Computed values

1. isolated Fe atom on suspended single-layer h-BN containing a hexavacancy whose 6 edge atoms are each passivated by one H: HSE06+rVV10 on r2SCAN+rVV10 geometries (remark: the same calculation in r2SCAN+rVV10 missed its lab check; a lower path may be missing) ΔETS for atom permeation, referenced to the gas-phase atom 1.08 eV, energy difference between the penetration transition state and an adatom on the pristine sheet, positive if the transition state is higher 1.07 eV
2. one V atom on free-standing monolayer 1T-PtSe2 with one Se vacancy in the upper face: RPBE on r2SCAN+rVV10 geometries (remark: the same calculation in r2SCAN+rVV10 missed its lab check) ΔETS for atom permeation, referenced to the gas-phase atom -2.00 eV, energy difference between the penetration transition state and an adatom on the pristine sheet, positive if the transition state is higher 0.47 eV